Calculated properties

crystal & symmetry & theory & remark & formation energy from the elements [eV/atom] \\
\hline
Co3PtSi4 & #146 & r2SCAN+rVV10 & - & -0.42 \\
La2GaScO6 & #148 & LDA & - & -3.48 \\
TaSiC2 & #160 & r2SCAN & doubtful: it includes the strain energy of another functional's geometry & -0.01 \\
In6TeSe2S3 & #8 & LDA & doubtful: it includes the strain energy of another functional's geometry & -0.54 \\
SrGa4 & #139 & PBE+D3(BJ) & doubtful: it includes the strain energy of another functional's geometry & -0.45 \\
Cs4InNbBr12 & #166 & optB88-vdW & - & -1.70 \\
AgAu4Pd & #187 & PBEsol & - & 0.01 \\
Ag2SeP & R-3m & PET-OMat-S (machine-learned potential) & - & 0.21 \\
LiBiCr4O8 & #44 & PW91 & - & -2.01 \\
ordered CsPbCl1.5Br1.5 & #47 & SevenNet-0 (machine-learned potential) & - & -1.51 \\
Mg3CdZn2O6 & #156 & PBEsol & - & -1.96 \\
LiCaSnNbO6 & #216 & PBE & doubtful: it includes the strain energy of another functional's geometry & -2.18 \\